DFT results

Formula & Space group & Functional & Stiffness coefficient c11 [GPa] & Stiffness coefficient c12 [GPa] & Stiffness coefficient c13 [GPa] & Stiffness coefficient c22 [GPa] & Stiffness coefficient c23 [GPa] & Stiffness coefficient c33 [GPa] \\
\hline
K5BrCl4 & C2/m & r2SCAN+rVV10 & 29.3 & 18.7 & 12.5 & 33.8 & 8.2 & 39.7 \\